Computed values

r2SCAN+rVV10 gives the reaction Ge-H* + GeCl4 → Ge-Cl* + GeHCl3 on Si0.5Ge0.5(100)-(2×1), with one H on each dimer atom (1.22 nm² cell) (remark: not checked against measurements; one random arrangement of the alloy) a ΔEr for forming the adsorbed products from the non-interacting reactants of -0.55 eV, a ΔE, separated reactants → separated products of -0.24 eV and a reaction energy for desorption of the gaseous product of 0.31 eV.

transition-state theory on rev-vdW-DF2//r2SCAN+rVV10 gives the reaction [C6H6N]* + NiCp2 → C5H5* + [C6H6N]Ni(C5H5) (NiCp2 = bis(cyclopentadienyl)nickel) at a full inhibitor layer of aniline (bound by aniline → C6H6N* + ½ H2; 4.5 per nm²) on bare TiN(100) (1.78 nm² cell, gas at 10 Pa) (remark: not checked against measurements; a structure isn't fully relaxed; from a constrained structure, not a true saddle; its electronic state is in doubt; the final products' energy is unknown; with estimated vibrations) a log10 of the net rate per site in s⁻¹ at 150 °C, ignoring competing reactions of -50.6, a log10 of the net rate per site in s⁻¹ at 250 °C, ignoring competing reactions of -40.9 and a log10 of the net rate per site in s⁻¹ at 350 °C, ignoring competing reactions of -34.3.

transition-state theory on r2SCAN+rVV10 predicts that the reaction Hf(NO3)4 → HfN4O12* (with its ring open) at a full inhibitor layer of aniline (bound by aniline → C6H6N* + ½ H2; 2.7 per nm²) on bare W(110) (1.48 nm² cell, gas at 10 Pa) (remark: not checked against measurements; from a constrained structure, not a true saddle; the adsorbed precursor is ionized, so this holds only at about one per cell; the inhibitors move aside, over an unknown barrier; with estimated vibrations) has a log10 of the net rate per site in s⁻¹ at 150 °C, ignoring competing reactions of 4.1, a log10 of the net rate per site in s⁻¹ at 250 °C, ignoring competing reactions of 4.0 and a log10 of the net rate per site in s⁻¹ at 350 °C, ignoring competing reactions of 4.0.

transition-state theory on rev-vdW-DF2//r2SCAN+rVV10 gives the reaction SiH3(NSi2H6) → SiH3* + NSi2H6* at a full inhibitor layer of aniline (bound by aniline → C6H6N* + ½ H2; 5.4 per nm²) on bare Cu(111) (1.48 nm² cell, gas at 10 Pa) (remark: not checked against measurements; from a constrained structure, not a true saddle; the final products' energy is unknown; the top may be a constrained point on the way into the layer; with estimated vibrations) a log10 of the net rate per site in s⁻¹ at 150 °C, ignoring competing reactions of -59.9, a log10 of the net rate per site in s⁻¹ at 250 °C, ignoring competing reactions of -48.5 and a log10 of the net rate per site in s⁻¹ at 350 °C, ignoring competing reactions of -40.7.

HSE06-D3(BJ)//r2SCAN+rVV10 predicts that the reaction O-[C3H9Si]* + Ni(dmap)2 → O-Ni(dmap)* + [C3H9Si]dmap (Ni(dmap)2 = bis(1-dimethylamino-2-propoxo)nickel) at a full inhibitor layer of (dimethylamino)trimethylsilane (bound by SiMe3(NMe2) + H* → SiC3H9* + C2H7N; 2.8 per nm²) on amorphous SiO2 surface with an OH density of 4.1 nm⁻² (1.45 nm² cell) (remark: not checked against measurements; a higher saddle may lie on the way; one patch of a glass that a learned potential made; the slab has a lower form) has a TS energy relative to separated reactants of 2.07 eV.

transition-state theory on optB88-vdW//r2SCAN+rVV10 gives the reaction C4H9S* → C4H8 + SH* at a full inhibitor layer of butanethiol (bound by BuSH → C4H9S* + H*; 4.4 per nm²) on bare NiSi(010), in the setting Pnma, whose b is the shortest axis (1.13 nm² cell) (remark: r2SCAN+rVV10 missed its lab check on layers' densities and losses; the loss may only thin the layer; the slab has a lower form; with estimated vibrations) a log10 of the net rate per site in s⁻¹ at 150 °C, ignoring competing reactions of -1.7, a log10 of the net rate per site in s⁻¹ at 250 °C, ignoring competing reactions of 1.2, a log10 of the net rate per site in s⁻¹ at 350 °C, ignoring competing reactions of 3.2 and a log10 of the net rate per site in s⁻¹ at 450 °C, ignoring competing reactions of 4.6.

rev-vdW-DF2//r2SCAN+rVV10 gives MoCl5 adsorbed on a full inhibitor layer of 3-hexyne (bound by hexyne + H* → C6H11*; 2.8 per nm²), less one molecule per cell, on wurtzite-structure (B4) CoO(0001) with 5.7 bridging OH per nm², standing in for the native oxide of cobalt (1.40 nm² cell) (remark: not checked against measurements; includes a rearrangement of the surface; this method nearly closes the oxide's gap) an energy of molecular adsorption, with negative values meaning bound of -2.51 eV.

ωB97M-V//r2SCAN+rVV10 gives (cyclopentadienyl)tris(dimethylamido)hafnium adsorbed on a full inhibitor layer of trimethoxy(phenyl)silane (bound by SiPh(OMe)3 + H* → SiC8H11O2* + CH4O; 2.5 per nm²), less one molecule per cell, on amorphous HfO2 with 6.7 OH per nm² (1.19 nm² cell) (remark: not checked against measurements; one patch of a glass that a learned potential made; the reference layer relaxed to a lower form) an energy of molecular adsorption, with negative values meaning bound of -1.26 eV.

optB88-vdW//r2SCAN+rVV10 gives the reaction Hf(NMe2)4 → Hf(NMe2)3* + NMe2* (Hf(NMe2)4 = tetrakis(dimethylamido)hafnium) at a full inhibitor layer of CF3C2H4SH (bound by CF3C2H4SH → C3H4SF3* + ½ H2; 5.7 per nm²), less one molecule per cell, on bare Ru(0001) (1.57 nm² cell) (remark: not checked against measurements; a surface atom is drawn up, over an unknown barrier; from a constrained structure, not a true saddle; the reference layer relaxed to a lower form) a TS energy relative to separated reactants of 5.47 eV, an ETS − EIS, with the adsorbed state as initial state (IS) of 6.22 eV and a shift of the transition-state energy by the inhibitor, inhibited less uninhibited surface, each at its best site of 8.03 eV.

transition-state theory on r2SCAN+rVV10 gives the reaction O-H* + MoO2Cl2 → O-MoO2Cl* + HCl at a full inhibitor layer of (dimethylamino)dimethyl(3,3,3-trifluoropropyl)silane (bound by SiMe2(C2H4CF3)(NMe2) + H* → SiC5H10F3* + C2H7N; 1.8 per nm²) on amorphous Al2O3 surface with an OH density of 7.2 nm⁻² (1.11 nm² cell, gas at 10 Pa) (remark: not checked against measurements; from a constrained structure, not a true saddle; one patch of a glass that a learned potential made; the slab has a lower form; with estimated vibrations) an Arrhenius activation energy of the surface reaction starting from the adsorbed state at 400 °C of 0.73 eV, a log10(A / s⁻¹) for the reaction from the adsorbed state at 400 °C of 10.5, a log k (base 10, k in s⁻¹) for the surface reaction from the adsorbed state at 400 °C of 5.1 and a log10 of the reactive uptake coefficient at 400 °C of -9.1.

r2SCAN+rVV10 gives tetrakis(dimethylamido)hafnium adsorbed on a full inhibitor layer of butanethiol (bound by BuSH + OH* → C4H9S* + H2O; 3.8 per nm²) on model Ru native oxide: disordered RuO2 overlayer on Ru(0001), 3.8 OH per nm² (1.57 nm² cell) (remark: its electronic state is in doubt; one patch of a glass that a learned potential made) a shortest H–S distance between the molecule and an inhibitor (H in the molecule, S in the inhibitor) of 2.68 Å, a Δz of the precursor's Hf from the undisturbed layer's top heavy atom, positive above it of -1.1 Å and a net Bader charge on the adsorbed molecule of 0.03 e.

rev-vdW-DF2//r2SCAN+rVV10 predicts that Mo(CO)6 adsorbed on clean Co(0001) (0.84 nm² cell) (remark: this method missed its lab check on desorption; a lower, reacted state exists) has an energy of molecular adsorption, with negative values meaning bound of -2.34 eV.

transition-state theory on rev-vdW-DF2//r2SCAN+rVV10 gives the reaction MoO2Cl2 → MoOCl2* + O* at a full inhibitor layer of (dimethylamino)dimethyl(octyl)silane (bound by SiMe2(nOct)(NMe2) → SiC12H28N* + ½ H2; 2.6 per nm²) on clean Mo(110) (1.54 nm² cell, gas at 10 Pa) (remark: not checked against measurements; from a constrained structure, not a true saddle; other bonds change too; the top may be a constrained point on the way into the layer; with estimated vibrations) a log10 of the reverse rate constant in s⁻¹ at 400 °C of -10.1.

transition-state theory on HSE06-D3(BJ)//r2SCAN+rVV10 predicts that the reaction Ru(tmm)(CO)3 → Ru(tmm)(CO)2* + CO (Ru(tmm)(CO)3 = tricarbonyl(trimethylenemethane)ruthenium) at a full inhibitor layer of aniline (bound by aniline + OH* → C6H6N* + H2O; 2.7 per nm²) on a-MoO3 with 4.1 OH/nm² (Mo native oxide model) (1.46 nm² cell, gas at 10 Pa) (remark: not checked against measurements; from a constrained structure, not a true saddle; one patch of a glass that a learned potential made; with estimated vibrations) has an Arrhenius activation energy of the surface reaction starting from the adsorbed state at 250 °C of 1.84 eV, a log k (base 10, k in s⁻¹) for the surface reaction from the adsorbed state at 250 °C of -3.7, a log10 of the reverse rate constant in s⁻¹ at 250 °C of 7.8 and a log10 of the reactive uptake coefficient at 250 °C of -14.0.

transition-state theory on HSE06-D3(BJ)//r2SCAN+rVV10 gives the reaction Ru(chd)(cymene·H)* + H2 → RuH(chd)* + cymene·H2 (with further changes of bonds) on amorphous WO3 with 4.1 OH per nm² (a model of tungsten's native oxide), carrying the product of O-H* + Ru(cymene)(chd) → O-Ru(chd)(cymene·H)* (1.46 nm² cell, gas at 10 Pa) (remark: not checked against measurements; a lower path may exist; one patch of a glass that a learned potential made) an Arrhenius activation energy of the surface reaction starting from the adsorbed state at 250 °C of 1.04 eV, a log k (base 10, k in s⁻¹) for the surface reaction from the adsorbed state at 250 °C of 1.2 and a log10 of the reactive uptake coefficient at 250 °C of -10.9.